Computed values

Within r²SCAN, Mg2(SeO3)F2 (Pnma) is found to have an electron effective mass m$_{e}$* along the a direction of 1.5 m_0, an electron m* (∥ b) of 2.7 m_0 and a m$_{e}$*[001] of 10 m_0.
C15H14BrNO (P-1) was studied in r2SCAN+rVV10, where its m$_{n}$* at 16° to the bc-plane normal equals 2.3 m_0, its electron effective mass along a direction 8° from [001] equals 9.0 m_0 and its electron effective mass m* along a direction tilted 16° from the reciprocal axis b* equals 14 m_0.
LiRhI$_{4}$ (C2/m) was studied in r2SCAN+rVV10, where its electron m* (∥ b) equals 0.45 m_0, its electron effective mass m$_{e}$* at 18° from a equals 2.7 m_0 and its effective mass of electrons at an angle of 18° to the normal of the ab plane equals 6.2 m_0.
Within r²SCAN, Ca$_{3}$MgU$_{2}$N$_{6}$ (C2/m) is found to have a m$_{e}$*[001] of 0.70 m_0, an electron m* (∥ b) of 2.1 m_0 and an effective electron mass along a* of 2.1 m_0.
NaBN$_{2}$H$_{6}$ (P2$_{1}$/c) was studied in r²SCAN, where its electron m* (∥ b) equals 1.2 m_0, its m$_{n}$* at 9° to the bc-plane normal equals 1.5 m_0 and its electron effective mass along a direction 9° from [001] equals 1.7 m_0.
Within r2SCAN+rVV10, C$_{2}$H$_{8}$AgAsF$_{6}$N$_{2}$ (Pnma) is found to have an electron m* (∥ b) of 1.1 m_0, an electron effective mass m$_{e}$* along the a direction of 3.4 m_0 and a m$_{e}$*[001] of 4.5 m_0.
AgBiCdF6 (P-6) was studied in r²SCAN, where its in-plane (ab) electron effective mass equals 1.5 m_0 and its m$_{e}$*[001] equals 0.75 m_0.
Within r²SCAN, Cu$_{2}$GeS$_{3}$ (Cmc2$_{1}$) is found to have a m$_{e}$*[001] of 0.13 m_0, an electron effective mass m$_{e}$* along the a direction of 0.22 m_0 and an electron m* (∥ b) of 0.25 m_0.
MgMn(SeO4)2 (I-4m2) was studied in r2SCAN+U, where its in-plane (ab) electron effective mass equals 0.53 m_0 and its m$_{e}$*[001] equals 0.35 m_0.
Rb2CeAg2Te4 (C2/m, no. 12) was studied in r2SCAN+rVV10, where its electron m* (∥ b) equals 9.9 m_0.
NpHCl$_{5}$ (C2/c) was studied in r2SCAN+rVV10, where its m$_{e}$* along [101] equals 3.7 m_0.
Within r²SCAN, Na$_{5}$ReO$_{6}$ (C2/m) is found to have a m$_{n}$* at 2° to the bc-plane normal of 1.8 m_0, an electron m* (∥ b) of 1.9 m_0 and an electron effective mass along a direction 2° from [001] of 2.9 m_0.
C$_{3}$H$_{5}$N$_{3}$O$_{2}$ (Pna2$_{1}$) was studied in r2SCAN+rVV10, where its m$_{e}$*[001] equals 2.9 m_0, its electron m* (∥ b) equals 11 m_0 and its electron effective mass m$_{e}$* along the a direction equals 34 m_0.
K$_{2}$Sn$_{2}$Ge$_{2}$O$_{7}$ (P$\bar{3}$m1) was studied in r²SCAN, where its in-plane (ab) electron effective mass equals 0.48 m_0 and its m$_{e}$*[001] equals 1.1 m_0.
Within r2SCAN+rVV10, C$_{10}$H$_{7}$BrN$_{2}$O$_{2}$ (P$\bar{1}$) is found to have an electron effective mass m$_{e}$* at 11° from a of 2.5 m_0 and a conduction-band effective mass at 8° to the b direction of 6.0 m_0.
Within r2SCAN+rVV10, K$_{3}$GaTe$_{3}$ (P2$_{1}$/c) is found to have an electron m* (∥ b) of 0.60 m_0, an effective mass of electrons at an angle of 8° to the normal of the ab plane of 0.88 m_0 and an electron effective mass m$_{e}$* at 8° from a of 1.9 m_0.
Within r²SCAN, TaO(AsO$_{4}$) (Pnma) is found to have an electron m* (∥ b) of 0.33 m_0, a m$_{e}$*[001] of 6.7 m_0 and an electron effective mass m$_{e}$* along the a direction of 45 m_0.
Ba$_{6}$N$_{3}$HCl$_{2}$ (P$\bar{3}$m1) was studied in r2SCAN+rVV10, where its in-plane (ab) electron effective mass equals 0.63 m_0 and its m$_{e}$*[001] equals 0.92 m_0.
Li$_{2}$Sr$_{3}$Mg$_{2}$Bi$_{4}$ (P$\bar{3}$m1) was studied in r2SCAN+rVV10, where its in-plane (ab) electron effective mass equals 0.25 m_0 and its m$_{e}$*[001] equals 1.1 m_0.
LaHfO2N (I212121) was studied in r²SCAN, where its electron m* (∥ b) equals 0.40 m_0, its electron effective mass m$_{e}$* along the a direction equals 0.76 m_0 and its m$_{e}$*[001] equals 2.4 m_0.
HgZnSe2 (Pna21) was studied in r2SCAN+rVV10, where its m$_{e}$*[001] equals 0.061 m_0, its electron m* (∥ b) equals 0.062 m_0 and its electron effective mass m$_{e}$* along the a direction equals 0.066 m_0.
Within r2SCAN+U, HoMn$_{2}$O$_{5}$ (Pbam) is found to have a m$_{e}$*[001] of 1.7 m_0, an electron m* (∥ b) of 19 m_0 and an electron effective mass m$_{e}$* along the a direction of 27 m_0.
Within r2SCAN+rVV10, C12H26Br2N2O2 (P-1) is found to have an effective mass of electrons at an angle of 12° to [1$\bar{1}$0] of 0.80 m_0, an effective mass of electrons at an angle of 2° to [110] of 1.1 m_0 and a conduction-band effective mass normal to the (001) plane of 25 m_0.
Within r²SCAN, BaEr2ZnO5 (Pnma) is found to have an electron m* (∥ b) of 0.67 m_0, a m$_{e}$*[001] of 0.89 m_0 and an electron effective mass m$_{e}$* along the a direction of 1.4 m_0.
Within r2SCAN+rVV10, C$_{24}$H$_{32}$Cl$_{2}$N$_{8}$O$_{2}$Pt (P$\bar{1}$) is found to have a conduction-band effective mass at 15° to the b direction of 2.0 m_0, an effective mass of electrons at an angle of 20° to [111] of 4.3 m_0 and a m$_{e}$* along [10$\bar{1}$] of 14 m_0.
Li$_{4}$FeCrO$_{6}$ (P1) was studied in r2SCAN+U, where its effective mass of electrons at an angle of 14° to [110] equals 5.5 m_0, its effective mass of electrons at an angle of 20° to [1$\bar{1}$1] equals 10 m_0 and its effective mass of electrons at an angle of 14° to [1$\bar{1}$$\bar{1}$] equals 22 m_0.
AgZnCoF6 (Cc, no. 9) was studied in r2SCAN+U, where its effective mass of electrons at an angle of 15° to the normal of the ab plane equals 25 m_0 and its electron m* (∥ b) equals 33 m_0.
C$_{14}$H$_{18}$Cl$_{2}$N$_{2}$S$_{2}$ (P2$_{1}$/c) was studied in r2SCAN+rVV10, where its electron m* (∥ b) equals 1.4 m_0 and its electron effective mass m$_{e}$* at 4° from a equals 4.4 m_0.
beta-MoSi$_{2}$ (P6$_{2}$22) was studied in r²SCAN, where its in-plane (ab) electron effective mass equals 0.42 m_0 and its m$_{e}$*[001] equals 0.52 m_0.
Within r²SCAN, LaScO$_{3}$ (R$\bar{3}$c) is found to have an in-plane (ab) electron effective mass of 2.4 m_0 and a m$_{e}$*[001] of 2.1 m_0.
Within r2SCAN+rVV10, La3AsSe6 (Cmc21) is found to have an electron effective mass m$_{e}$* along the a direction of 0.80 m_0, an electron m* (∥ b) of 1.6 m_0 and a m$_{e}$*[001] of 3.1 m_0.
Ba$_{16}$Re$_{6}$O$_{37}$ (C2/m) was studied in r²SCAN, where its electron m* (∥ b) equals 0.69 m_0 and its electron effective mass m$_{e}$* along the a direction equals 1.2 m_0.